Calculated properties

r²SCAN gives VW₂B₄ (space group Immm, no. 71) a density of 11.79 g/cm³, an energy above competing phases of 32 meV/atom, a cohesive energy of 7.01 eV/atom and a states at Fermi level of 0.31 per eV per atom. r²SCAN gives BaSrCaWO₆ (space group Pc, no. 7) a shear modulus of 60 GPa and a Young's modulus of 155 GPa.